First-principles data

Q: What does transition-state theory on r2SCAN+rVV10 give for one Ar atom on free-standing graphene with a divacancy whose 4 rim atoms each carry one H (remark: not checked against measurements; rough, by a factor of ten or more; no tunnelling)?
A: The log10(rate/s⁻¹) for single-pore barrier crossing from the gas (p = 1 bar, T = 25 °C) is -101.2, the decadic logarithm of the pre-exponential factor for sheet penetration (s⁻¹ per opening, free-gas reference at 1 bar, 25 °C) is 5.3, the log10(rate/s⁻¹) for single-pore barrier crossing from the gas (p = 1 bar, T = 400 °C) is -41.6 and the decadic logarithm of the pre-exponential factor for sheet penetration (s⁻¹ per opening, free-gas reference at 1 bar, 400 °C) is 5.5.

Q: What does transition-state theory on RPBE-D3(0) on r2SCAN+rVV10 geometries give for single P atom on free-standing 1H-WS2 (monolayer), two S vacancies, one per face, at the shortest possible distance (remark: not checked against measurements; bonds of the sheet break open; only between two bound sites, not for getting free; leaving the opening costs more; rough, by a factor of ten or more; no tunnelling)?
A: The base-10 logarithm of the through-sheet barrier-crossing rate in s⁻¹ (from the landing position, 25 °C) is -29.2 and the base-10 logarithm of the through-sheet barrier-crossing rate in s⁻¹ (from the landing position, 400 °C) is -5.8.